First-principles data

- Si(100)-(2×1) with the dangling bond of every dimer atom saturated by one H, surface Si atom (bonded to 3 Si, and to Si of the adsorbate; 0.1 Å above the adsorbate-free surface's top heavy atom) beside the adsorbed product of the step Si-H* + SiH(NMe2)3 → Si-SiH(NMe2)2* + HNMe2, surface concentration Γ = 0.85 nm⁻²: r2SCAN+rVV10 (remark: the product may have lower forms) shortest Si–Si bond length 2.36 angstrom, largest bonded Si–Si distance 2.42 angstrom, Si–Si bond distance to the adsorbed species 2.36 angstrom